RhSn2, (101) film, about 11 Å thick by PBEsol => E_vac − E_F 4.44 eV